Calculated properties

According to r²SCAN, GaP [P63mc] (wurtzite structure, in tension along [0001], other stresses relaxed) (remark: not checked against measurements) has an engineering strain corresponding to the ideal tensile strength of 15 %.
According to GGA-PBEsol, Hf [P6_3/mmc, hexagonal] (in tension along [2-1-10], other stresses relaxed) (remark: not checked against measurements) has an engineering strain corresponding to the ideal tensile strength of 6.0 %.
At the GGA-PBEsol level, Si [P63/mmc] (hexagonal-diamond structure, in tension along [0001], other stresses relaxed) (remark: not checked against measurements) shows an engineering strain corresponding to the ideal tensile strength of 17.5 %.